Calculated properties

## TiTe (Pnma, No. 62)
PET-OMat-S (machine-learned potential) results
lowest zone-center optical phonon frequency (negative if imaginary): 85.38 1/cm

## CuSbSn (F-43m)
r²SCAN-L results
volume per atom: 23.4 A^3/atom